Simulation summary

Within r²SCAN, MoGaSi (Cmcm) is found to have an E_f of -0.19 eV atom⁻¹.

Co2VSn (Fm-3m) (no spin) was studied in r²SCAN, where its E_f equals 0.14 eV atom⁻¹.

Within HSEsol, Cu2CdSiSe3S (Cm) is found to have an E_f of -0.56 eV atom⁻¹.

Sr3In8Sn3 (Immm) was studied in r²SCAN+rVV10, where its E_f equals -0.40 eV atom⁻¹.

Within r²SCAN, Sr5Ti2N6 (P-1) is found to have an E_f of -1.30 eV atom⁻¹.

Within r²SCAN, CuTa2Te4 (Pm) is found to have an E_f of -0.34 eV atom⁻¹.

spinel CdGa2O4 (Fd-3m) was studied in r²SCAN+rVV10, where its E_f equals -1.92 eV atom⁻¹. As measured, CdGa2O4 (Fd-3m) has a formation enthalpy of -1355 kJ/mol, or -2.0064 eV/atom (298 K).

Sr5Bi3O (I4/mcm) was studied in r²SCAN, where its E_f equals -1.55 eV atom⁻¹.

CuInSe2 (P-4m2) was studied in r²SCAN+rVV10, where its E_f equals -0.54 eV atom⁻¹. In experiments on CuInSe2 (I-42d), the formation enthalpy is -200 kJ/mol.

Within r²SCAN, NdNi4Si (Cmmm) is found to have an E_f of -0.53 eV atom⁻¹.

Within r²SCAN+rVV10, BaCaTi2O6 (Amm2) is found to have an E_f of -3.47 eV atom⁻¹.

Within PBEsol, YHf3N4 (R-3m) is found to have an E_f of -1.90 eV atom⁻¹.

sulvanite-type Cu3VTe4 was studied in r²SCAN+rVV10, where its E_f equals -0.28 eV atom⁻¹.

LuFe6Sn6 (P6/mmm) was studied in PBEsol, where its E_f equals -0.13 eV atom⁻¹.

Within r²SCAN, carlfriesite (CaTe3O8) is found to have an E_f of -1.54 eV atom⁻¹.

Within HSE06, KMgBO3 (P213) is found to have an E_f of -2.51 eV atom⁻¹.

Within r²SCAN+rVV10, MgMo3S4 (P-1) is found to have an E_f of -0.99 eV atom⁻¹.

Within r²SCAN+rVV10, MgSb2 (Immm) is found to have an E_f of -0.13 eV atom⁻¹.

Within HSE06, Cu2GaAlTe4 (I-4) is found to have an E_f of -0.47 eV atom⁻¹.

Within OFR2, NiRh2 (Immm) is found to have an E_f of 0.04 eV atom⁻¹.

Within HSE06, Na3Ca2TaO6 (Fddd) is found to have an E_f of -2.59 eV atom⁻¹.

hexagonal Laves phase TaCr2 was studied in r²SCAN+rVV10, where its E_f equals 0.06 eV atom⁻¹. When TaCr2 (phase not stated) is measured, the formation enthalpy is -27 kJ/mol.

Within r²SCAN, Tm2Rh3Al9H2 (Cmcm) (spin-restricted) is found to have an E_f of -0.78 eV atom⁻¹.

Within r²SCAN+rVV10, Sc5O7 (C2/m) is found to have an E_f of -3.76 eV atom⁻¹.